{"compound": "amorphous InGaZnO4", "system": "In atom (bonded to 6 O; 3.02 Å from the defect) at interstitial H (charge +1; as a hydroxyl; nearest metals Ga at 2.5 Å, Zn at 2.5 Å, Zn at 2.7 Å, Ga at 2.8 Å and Ga at 3.0 Å)", "method": "HSE06 on r2SCAN geometries", "remark": "such values missed their lab check, which had only other elements; a learned potential made the glass; includes a lasting rearrangement of the glass", "C_Q(¹¹⁵In) [MHz]": 212}